According to TASK, Al₂MgO₄ spinel (space group Fd-3m) (biaxially strained by -1.5% in the (110) plane, cell otherwise fixed) has a mean electron effective mass of 0.43 electron masses.
According to MACE-MPA-0 (machine-learned potential), tetragonal Cr-Cu-Al compound CrCuAl (space group I4mm) (remark: not the ground state; doubtful: it relaxed to a cell whose proportions differ from the given one's by over 8%) has a formation energy of 0.1 eV per atom.
At the r2SCAN+D3(BJ) level, monoclinic C₆H₆Se₄ (space group P2₁) (pressure: 0.5 GPa) shows a volume of 13 Å³ per atom.
According to PET-OMat-S (machine-learned potential), tetragonal Ni-Pd compound Ni₅Pd (space group P4/mmm) has an elastic constant C44 of 117.7 GPa, a Poisson's ratio (Hill average) of 0.315, a longitudinal speed of sound in a polycrystal of 5.648 km/s, a transverse speed of sound in a polycrystal of 2.933 km/s and an elastic Debye temperature of 431.8 K.
According to PBEsol, Ag5Cu3 (space group P4/mmm) has a theoretical band gap of 0.0 eV.
According to RPA@r2SCAN, orthorhombic strontium titanium tin oxide Sr₂TiSnO₆ (space group Pmm2) has a formation energy of -2.9 eV per atom.
According to HSE06, monoclinic Ca₈Te₃SeF₈ (space group C2/m) has a theoretical smallest direct gap of 2.529 eV.
At the N12 level, rhombohedral SbAl₂B₂As₅ (space group R3m) shows a formation energy of 0.2 eV per atom.